Computed values

- cubic NiAl (Pm-3m), interstitial O diffusion, at the highest-energy saddle point for 3D diffusion, O coordinated by 3 Al and 2 Ni: r2SCAN meta-GGA (remark: rough, from a coarse k-mesh) trace of the relaxation volume tensor 9.9 Å3
- GeO2 (rutile, P4₂/mnm, clean (110) surface), etch step *Ge + *OH + HF(g) → *Ge-F + H2O(g) (HF turning OH into H2O; once the site has reacted with 1 HF), surface area of 1.07 nm² per cell: HSE06-D3(BJ)//r²SCAN+rVV10 (remark: not checked against measurements; a better way to the gas may need less; sensitive to the slab's thickness) maximum energy climb along the path through desorption, from any state to a later one 2.00 eV
- the gas-phase dissociative electron attachment e⁻ + ZnEtI → ZnEt⁻ + I: B2GP-PLYP-D3(BJ)//ωB97X-D3(BJ) (remark: not checked against measurements) thermodynamic threshold energy at 0 K 2.69 eV
- vacant O site near the boundary between non-crystalline HfO2 and non-crystalline InGa3Zn2O8, 1.7 Å deep in the a-InGa3Zn2O8 layer measured from interface 2, bonded to 2 Ga, 1 In and 1 Zn: HSE06 hybrid DFT (remark: one site in one model; a metastable level; the glass itself may hold the carrier; includes a wider rearrangement of the stack; not converged with the cell's size; this method missed its lab check; includes rebonding) vertical transition level relative to the a-InGa3Zn2O8 valence band maximum, q = 0 → +1 0.35 eV, relaxation energy after the vertical transition from charge 0 to +1 1.92 eV, total mass-weighted displacement, +1/0 25.5 amu^½ Å
- dissociation of adsorbed CO into C and O adatoms on the Al-terminated Al3Ta(110) surface: r²SCAN+rVV10//rev-vdW-DF2 (remark: the same calculation in rev-vdW-DF2 missed its lab check) forward barrier Ea,fwd, referenced to the adsorbed reactant 0.84 eV, transition-state energy relative to the gas-phase reactant -0.10 eV
- bare, unpassivated (0001) surface of the α polymorph of Al2O3, surface O atom (bonded to 2 Al, and to Si of the adsorbate; 0.4 Å above the adsorbate-free surface's top heavy atom) beside reacted SiMe3F (split into C2H6FSi (on Al and O) and CH3 (on Al)), coverage = 0.73/nm2: r²SCAN+rVV10 (remark: other products may be lower) smallest bonded O–Al distance 1.93 Å, maximum bond distance r_max(O–Al) 2.03 Å, surface–adsorbate O–Si bond length 1.66 Å
- an adlayer of C6H6 on Si-terminated tetragonal WSi2(112), 1.66 nm² cell: RPBE//rev-vdW-DF2 (remark: not checked against measurements; at best metastable in rev-vdW-DF2; a forced packing, past saturation) mean energy of adsorption per adsorbed species at 4.8 nm⁻² (more negative = stronger binding, zero = unbound) 2.36 eV
- alpha-quartz SiO2, (H_i–H_i) defect complex, charge 0, C2 symmetry, atom: the other of the defect's two H, with 1 H as neighbours: r2SCAN meta-GGA largest eigenvalue of the on-site force-constant matrix (all other atoms held fixed) 38.6 eV/Å², on-site force constant along the intermediate principal axis (all other atoms fixed) 2.15 eV/Å², on-site IFC (softest axis, other atoms fixed) 1.31 eV/Å², harmonic ZPE(H) − ZPE(D) 68 meV